Calculated properties

Task: estimate the the study of a defect in DD-RSH-CAM (with r2SCAN's lattice and size correction) result for the fluorine interstitial (F_{i}) in Cu2MoO4 (Fddd, #70).
Answer: defect acceptor ionization energy EA − EV from DD-RSH-CAM 2.27 eV and DD-RSH-CAM energy separation between the deepest defect level and the nearer of the VBM and CBM 1.65 eV

Task: estimate the the study of a defect in DD-RSH-CAM (with r2SCAN's lattice and size correction) result for a vacancy on the barium sublattice (V_{Ba}) in Ba3Sr4O7 (Immm, #71).
Answer: defect acceptor ionization energy EA − EV from DD-RSH-CAM 1.40 eV and DD-RSH-CAM energy separation between the deepest defect level and the nearer of the VBM and CBM 1.93 eV

Task: estimate the a hydrogen-like model (on r2SCAN+rVV10's band mass) result for a vacancy on the germanium sublattice (V_{Ge}) in GeAs2Te4 (R-3m, #166) (remark: a hydrogen-like estimate).
Answer: defect acceptor ionization energy EA − EV from DD-RSH-CAM 0.00 eV and DD-RSH-CAM energy separation between the deepest defect level and the nearer of the VBM and CBM 0.00 eV

Task: estimate the the study of a defect in DD-RSH-CAM (on r2SCAN+rVV10's structures) result for interstitial H in Ge2SeS (P21/m).
Answer: defect acceptor ionization energy EA − EV from DD-RSH-CAM 0.82 eV, DD-RSH-CAM energy separation between the deepest defect level and the nearer of the VBM and CBM 0.68 eV and DD-RSH-CAM donor ionization energy of interstitial hydrogen (level below EC) 0.68 eV

Task: estimate the the study of a defect in DD-RSH-CAM (on r2SCAN's structures) result for substitutional copper on the bismuth site (Cu_{Bi}) in Bi14O20(SO4) (Cm, #8).
Answer: defect acceptor ionization energy EA − EV from DD-RSH-CAM 0.44 eV and DD-RSH-CAM energy separation between the deepest defect level and the nearer of the VBM and CBM 0.44 eV

Task: estimate the the study of a defect in DD-RSH-CAM (with r2SCAN's lattice and size correction) result for substitutional chromium on the silicon site (Cr_{Si}) in moissanite-6H (SiC).
Answer: defect acceptor ionization energy EA − EV from DD-RSH-CAM 2.27 eV and DD-RSH-CAM energy separation between the deepest defect level and the nearer of the VBM and CBM 0.87 eV

Q: What does the study of a defect in DD-RSH-CAM (with r2SCAN+rVV10's lattice and size correction) give for the hydrogen interstitial (H_{i}) in 2H-SnS2?
A: The defect acceptor ionization energy EA − EV from DD-RSH-CAM is 2.47 eV, the DD-RSH-CAM energy separation between the deepest defect level and the nearer of the VBM and CBM is 0.34 eV, the DD-RSH-CAM donor ionization energy of interstitial hydrogen (level below EC) is 0.34 eV and the formation energy of interstitial H⁺ with the Fermi level at the valence band maximum (DD-RSH-CAM, H2 gas reference) is -0.68 eV.

Q: What does the study of a defect in DD-RSH-CAM (with r2SCAN+rVV10's lattice and size correction) give for the hydrogen interstitial (H_{i}) in InSeS (P2_1/c, #14)?
A: The defect acceptor ionization energy EA − EV from DD-RSH-CAM is 1.27 eV, the DD-RSH-CAM energy separation between the deepest defect level and the nearer of the VBM and CBM is 1.21 eV, the DD-RSH-CAM donor ionization energy of interstitial hydrogen (level below EC) is 1.21 eV and the formation energy of interstitial H⁺ with the Fermi level at the valence band maximum (DD-RSH-CAM, H2 gas reference) is -0.40 eV.

Q: What does the study of a defect in DD-RSH-CAM (with r2SCAN's lattice and size correction) give for interstitial H in CuAu-ordered Ga2AsP (P-4m2)?
A: The defect acceptor ionization energy EA − EV from DD-RSH-CAM is 1.14 eV, the DD-RSH-CAM energy separation between the deepest defect level and the nearer of the VBM and CBM is 0.77 eV, the DD-RSH-CAM donor ionization energy of interstitial hydrogen (level below EC) is 0.77 eV and the formation energy of interstitial H⁺ with the Fermi level at the valence band maximum (DD-RSH-CAM, H2 gas reference) is 1.14 eV.

Q: What does a hydrogen-like model (on r2SCAN's band mass) give for a vacancy on the silver sublattice (V_{Ag}) in BaAgSF (P4/nmm, #129) (remark: a hydrogen-like estimate)?
A: The defect acceptor ionization energy EA − EV from DD-RSH-CAM is 0.07 eV and the DD-RSH-CAM energy separation between the deepest defect level and the nearer of the VBM and CBM is 0.07 eV.

Task: estimate the the study of a defect in DD-RSH-CAM (with r2SCAN+rVV10's lattice and size correction) result for a silver antisite on the gallium site (Ag_{Ga}) in AgGa2AsSe2 (I-4m2, #119).
Answer: defect acceptor ionization energy EA − EV from DD-RSH-CAM 0.37 eV and DD-RSH-CAM energy separation between the deepest defect level and the nearer of the VBM and CBM 0.37 eV

Task: estimate the the study of a defect in DD-RSH-CAM (with r2SCAN+rVV10's lattice and size correction) result for interstitial H in realgar (As4S4) (P21/c).
Answer: defect acceptor ionization energy EA − EV from DD-RSH-CAM 1.61 eV, DD-RSH-CAM energy separation between the deepest defect level and the nearer of the VBM and CBM 1.42 eV, DD-RSH-CAM donor ionization energy of interstitial hydrogen (level below EC) 1.42 eV and formation energy of interstitial H⁺ with the Fermi level at the valence band maximum (DD-RSH-CAM, H2 gas reference) 0.04 eV

Q: What does a hydrogen-like model (on r2SCAN+rVV10's band mass) give for substitutional boron on the carbon site (B_{C}) in Sc4C3 (I-43d, #220) (remark: a hydrogen-like estimate)?
A: The defect acceptor ionization energy EA − EV from DD-RSH-CAM is 0.00 eV and the DD-RSH-CAM energy separation between the deepest defect level and the nearer of the VBM and CBM is 0.00 eV.

Q: What does the study of a defect in DD-RSH-CAM (in r2SCAN+rVV10's lattice) give for Ag on Zn's site in Zn4Te3Se (P-43m)?
A: The defect acceptor ionization energy EA − EV from DD-RSH-CAM is 0.37 eV and the DD-RSH-CAM energy separation between the deepest defect level and the nearer of the VBM and CBM is 0.37 eV.

Q: What does the study of a defect in DD-RSH-CAM (with r2SCAN's lattice and size correction) give for the silver interstitial (Ag_{i}) in B4C (Cm, #8)?
A: The defect acceptor ionization energy EA − EV from DD-RSH-CAM is 2.83 eV.

Q: What does a hydrogen-like model (on r2SCAN+rVV10's band mass) give for Sn vacancy in beta-SnS (Cmcm) (remark: a hydrogen-like estimate)?
A: The defect acceptor ionization energy EA − EV from DD-RSH-CAM is 0.00 eV and the DD-RSH-CAM energy separation between the deepest defect level and the nearer of the VBM and CBM is 0.00 eV.